{"formula": "the reaction CH2C(C)CH2* + O* → CH2C(C)CH* + OH* on Ru(10-15)", "xc": "harmonic transition-state theory on rev-vdW-DF2", "remark": "this method missed its lab check on barriers", "base-10 logarithm of the per-site forward rate constant in s⁻¹ at 200 °C and unit coverages": -6.6, "base-10 logarithm of the per-site forward rate constant in s⁻¹ at 300 °C and unit coverages": -3.2, "base-10 logarithm of the per-site forward rate constant in s⁻¹ at 400 °C and unit coverages": -0.8, "log10 kb (s⁻¹ per site, unit coverages) at 300 °C": 4.6}
{"formula": "reaction Mo(C6H6)2* → Mo(cyclo[CCHCHCHCHCH])(C6H6)* + H* on Mo(110) precovered with 9.1 NH per nm²", "case": "slab cell with a surface area of 1.75 nm²", "xc": "harmonic transition-state theory on RPBE//rev-vdW-DF2", "remark": "the layer rearranges into a higher form than its reference, and a lower one may exist; the barrier may be too high, as the path starts above the reactants' lowest state; may be too fast, as any rise to the separated fragments isn't counted; the reactant is unbound in this method, so this means little", "log10(kf/s⁻¹) at 200 °C": 4.2, "log10(kf/s⁻¹) at 300 °C": 5.7, "log10(kf/s⁻¹) at 400 °C": 6.8}
{"formula": "reaction Al(Me-amd)* → Al* + Me-amd* on Rh(111)", "case": "Me-amd: N,N'-dimethylacetamidinate", "xc": "harmonic transition-state theory on optB88-vdW//rev-vdW-DF2", "remark": "the same calculation in rev-vdW-DF2 missed its lab check on barriers", "log10(kf/s⁻¹) at 200 °C": 2.0, "log10(kf/s⁻¹) at 300 °C": 3.4, "log10(kf/s⁻¹) at 400 °C": 4.4, "log10 kb (s⁻¹ per site, unit coverages) at 300 °C": 10.3}
{"formula": "bond scission of adsorbed CH2C that gives CHC* and H* on iridium (211)", "xc": "harmonic transition-state theory on rev-vdW-DF2", "remark": "this method missed its lab check on barriers", "log10(kf/s⁻¹) at 200 °C": 11.4, "log10(kf/s⁻¹) at 300 °C": 11.6, "log10(kf/s⁻¹) at 400 °C": 11.8, "log10 kb (s⁻¹ per site, unit coverages) at 300 °C": 5.1}